Simulation summary

Crystal & Functional & Remark & Result \\
\hline
amorphous zirconium-nickel-nitrogen (51 at.% Zr, 10 at.% Ni and 39 at.% N) & r2SCAN & a learned potential made the glass & density 6.566 g/cm³; mean coordination 9.41; mean bond length 2.712 Å; formation energy -1.25 eV/atom \\
amorphous cobalt-iron-aluminum-niobium (50 at.% Co, 21 at.% Fe, 17 at.% Al and 12 at.% Nb) & r2SCAN & a learned potential made the glass & density 7.561 g/cm³; mean coordination 12.5; mean bond length 2.613 Å; formation energy -0.0325 eV/atom \\
amorphous Si26Al6.2Na4.4O63.4 & r²SCAN with HSE06's shift & a learned potential made the glass & calculated Tauc gap 6.74 eV; refractive index at 633 nm 1.491 \\
amorphous Si26.4Al13O36.9N23.6 & r²SCAN with HSE06's shift & a learned potential made the glass & calculated Tauc gap 5.14 eV; refractive index at 633 nm 1.757 \\
amorphous Sn67In33 oxide & r²SCAN+rVV10 & a learned potential made the glass & density 6.655 g/cm³; Young's modulus 115 GPa; mean coordination of the cations 5.83; mean bond length 2.098 Å; formation energy -1.76 eV/atom \\
amorphous Al20Y11Si5.9B5.5O39.1N18.4 & r²SCAN+rVV10 & a learned potential made the glass & density 3.632 g/cm³; Young's modulus 125 GPa; mean coordination of the cations 4.56; mean bond length 1.961 Å; formation energy -2.64 eV/atom \\
amorphous IZO (In:Zn = 60:40) & r²SCAN with HSE06's shift & a learned potential made the glass & refractive index at 633 nm 2.178 \\
amorphous B49Si35C16 at 2.218 g/cm³ & r²SCAN+rVV10 & a learned potential made the glass & Young's modulus 160 GPa; mean coordination 4.37; mean bond length 1.935 Å; formation energy 0.358 eV/atom; pressure -6.6 GPa \\
amorphous Hf23.1Ti7.5Sc3.4O66.1 & r2SCAN & a learned potential made the glass & static dielectric constant 23.2 \\
amorphous germanium-arsenic-antimony-selenium (26 at.% Ge, 5 at.% As, 13 at.% Sb and 56 at.% Se) & r²SCAN+rVV10 & a learned potential made the glass & density 4.693 g/cm³; Young's modulus 20.8 GPa; mean coordination 2.74; mean bond length 2.483 Å; formation energy -0.153 eV/atom \\
amorphous Hf33.5Al1.8O55N9.7 & r²SCAN+rVV10 & a learned potential made the glass & density 9.470 g/cm³; Young's modulus 154 GPa; mean coordination of the cations 6.20; mean bond length 2.100 Å; formation energy -3.38 eV/atom \\
amorphous Si20Ge5Se75 & a learned potential & - & density 3.410 g/cm³; number density 29.99 atoms/nm³; mean coordination 2.501 \\
amorphous Hf12.5La10.4Ta8.4Si2.4O66.3 & r²SCAN with HSE06's shift & a learned potential made the glass & calculated Tauc gap 5.12 eV; refractive index at 633 nm 2.043 \\
amorphous Si58Y42 oxide & HSE06 & a learned potential made the glass & calculated gap with tail states 5.80 eV \\
amorphous Ge23In15Te62 & r²SCAN with HSE06's shift & a learned potential made the glass & refractive index at 1550 nm 4.185 \\
amorphous Si22Al12.2B6.5O33.2N26 & r²SCAN with HSE06's shift & a learned potential made the glass & calculated Tauc gap 5.17 eV; refractive index at 633 nm 1.756 \\
amorphous Sn17.4Si10.6Zn5.3In2.1O64.5 & r²SCAN with HSE06's shift & a learned potential made the glass & calculated Tauc gap 3.13 eV; refractive index at 633 nm 1.864 \\
amorphous arsenic-antimony-tellurium-selenium (5 at.% As, 25 at.% Sb, 45 at.% Te and 25 at.% Se) & r²SCAN with HSE06's shift & a learned potential made the glass & refractive index at 1550 nm 4.442 \\
amorphous germanium-tellurium-sulfur (15 at.% Ge, 15 at.% Te and 70 at.% S) & r²SCAN+rVV10 & a learned potential made the glass & density 3.075 g/cm³; Young's modulus 13.8 GPa; mean coordination 2.32; mean bond length 2.263 Å; formation energy -0.0633 eV/atom \\
amorphous Al24.4Mg14.1La4.3O57.2 & r2SCAN & a learned potential made the glass & static dielectric constant 11.6 \\
amorphous germanium-silicon-tellurium (20 at.% Ge, 22 at.% Si and 58 at.% Te) & r²SCAN with HSE06's shift & a learned potential made the glass & refractive index at 1550 nm 3.634 \\
amorphous Sn14.6Ga10In7.7Zn6.1O61.7 & r²SCAN+rVV10 & a learned potential made the glass & density 6.296 g/cm³; Young's modulus 121 GPa; mean coordination of the cations 5.38; mean bond length 2.047 Å; formation energy -1.80 eV/atom \\
amorphous Hf20.3Y9.8Zr4.9O65 & r²SCAN with HSE06's shift & a learned potential made the glass & calculated Tauc gap 5.43 eV; refractive index at 633 nm 2.065 \\
amorphous Hf19.5Si12Sr2.7O65.8 & r²SCAN with HSE06's shift & a learned potential made the glass & calculated Tauc gap 5.70 eV; refractive index at 633 nm 1.866 \\
amorphous InGeTe3 & r2SCAN & a learned potential made the glass & static dielectric constant 25.5 \\
amorphous Hf23.5Al17.7O29.4N29.4 & r2SCAN & a learned potential made the glass & static dielectric constant 18.1 \\
amorphous germanium-selenium (38 at.% Ge and 62 at.% Se) & r²SCAN with HSE06's shift & a learned potential made the glass; this method failed a lab check: Tauc gap, between like materials & calculated Tauc gap 1.29 eV \\
amorphous Sn15.5In10Al9.2Ga2.2O63.1 & r²SCAN+rVV10 & a learned potential made the glass & density 5.962 g/cm³; Young's modulus 131 GPa; mean coordination of the cations 5.44; mean bond length 2.030 Å; formation energy -2.11 eV/atom \\
amorphous cobalt-silicon-phosphorus (78 at.% Co, 12 at.% Si and 10 at.% P) & r2SCAN & a learned potential made the glass & density 7.975 g/cm³; mean coordination 12.2; mean bond length 2.490 Å; formation energy -0.108 eV/atom \\
amorphous IGZO (In:Zn:Ga = 63:32:5) & r²SCAN+rVV10 & a learned potential made the glass & density 6.456 g/cm³; Young's modulus 104 GPa; mean coordination of the cations 5.06; mean bond length 2.100 Å; formation energy -1.72 eV/atom \\
amorphous La50Hf39Zr11 oxide & r²SCAN+rVV10 & a learned potential made the glass & density 7.354 g/cm³; Young's modulus 106 GPa; mean coordination of the cations 6.55; mean bond length 2.309 Å; formation energy -3.75 eV/atom \\
amorphous Hf19.9Ti8.6Y5.8O65.7 & r²SCAN with HSE06's shift & a learned potential made the glass & calculated Tauc gap 4.51 eV; refractive index at 633 nm 2.136 \\